Calculated properties

| formula | case | functional | effective CN of Co | mean bond length around Co [angstrom] | effective CN of Zr | mean bond length around Zr [angstrom] | effective CN of O | mean bond length around O [angstrom] |
|---|---|---|---|---|---|---|---|---|
| antipolar orthorhombic (Pbca) ZrO2 with Co on 9.38% of the cation sites and compensating vacancies on 4.69% of the O sites | stress-free, one quasi-random Zr29Co3O61 cell | r2SCAN+rVV10 | 5.1 | 2.076 | 6.6 | 2.140 | 3.4 | 2.136 |